DFT results

compound, symmetry, system, functional, remark, result, measured
MnBiS2Cl, #62, "neutral Cl vacancy (VCl), 40-atom simulation cell", HSE06, "not the ground state; doubtful: the moment doesn't fit the electron count, so bands are partly filled on this k-mesh", calculated widest gap near the Fermi level 1.928 eV; calculated gap between filled and empty levels 0.000 eV; net spin moment of the cell 40 μB; largest spin moment on one atom 4.546 μB, -
Al2CS, P-4m2, -, HSE06, -, calculated widest gap near the Fermi level 1.197 eV; calculated gap between filled and empty levels 1.197 eV, -
MgSiO3, #44, "substitutional S impurity at the O site (SO) (site 1 of 4), substituted fraction x = 1/18", HSE06, -, calculated widest gap near the Fermi level 4.801 eV; calculated gap between filled and empty levels 4.801 eV, "undoped MgSiO3 (enstatite, Pbca): band gap = 8.8 eV (300 K, normal-incidence specular reflectance)"
SiO2, #72, -, DD-r2SCANH, -, calculated widest gap near the Fermi level 10.40 eV; calculated gap between filled and empty levels 10.40 eV, SiO2 (phase not stated): band gap = 9.0 eV (indirect)